Calculated properties

At the RPBE//r2SCAN+rVV10 level, the etch step (*Si)3SiH + H2O(g) → (*Si)2SiH(OH) + *SiH (H2O breaking the Si-Si back bond) on (111) surface of silicon with one H atop every top-layer Si atom (simulation cell with a 1.15 nm² cross-section parallel to the surface) (remark: r2SCAN+rVV10 missed its lab check on barriers) shows an activation barrier (from the adsorbed state) of 2.00 eV, a transition-state energy (relative to the separated reactants) of 2.09 eV, a reverse barrier of 1.45 eV and an overall barrier (largest rise from any state to a later one) of 2.09 eV.